Pt6MnY (P4/mmm) by r2SCAN meta-GGA -> interband ε2 (3 eV) 20, interband ε2 (5 eV) 8.2
InIr5Y2B2 (P4/mbm) by r2SCAN meta-GGA -> interband ε2 (3 eV) 13, interband ε2 (5 eV) 11
Zn5Zr3 (Cmmm) by r2SCAN meta-GGA -> interband ε2 (3 eV) 15, interband ε2 (5 eV) 8.7
HfTe (I41md) by r2SCAN meta-GGA -> interband ε2 (3 eV) 11, interband ε2 (5 eV) 12